First-principles data

Calculations on a gain peak (mostly the bend of OH bonded to Hf and Si) in the infrared difference spectrum (after less before, reacting groups only, field normal to the surface, 20 cm-1 line width) of the step O-H* + HfCl4 → O-HfCl3* + HCl on alpha-cristobalite SiO₂ (101) surface carrying 4.9 × 10¹⁴ single silanols/cm² (1.6 nm² cell) with r²SCAN+rVV10 (remark: not checked against measurements; the product may have lower forms) yield an infrared intensity per cell of a single line as high as the gain peak of 130 km/mol.
Calculations on a Zn atom (bonded to 4 O; 2.83 Å from the defect) at an O vacancy holding one H (charge +1; as H on metal; the missing O was bonded to 2 In and 2 Zn; nearest metals In at 1.9 Å, In at 2.4 Å, Zn at 2.8 Å, Zn at 2.8 Å and Zn at 3.0 Å) in amorphous InGaZnO4 (cooled at 270 K/ps) with HSE06 on r²SCAN geometries (remark: such values missed their lab check; a learned potential made the glass; the sign means little, as η is near 1) yield a ⁶⁷Zn quadrupole coupling constant (C_Q) of 8.8 MHz.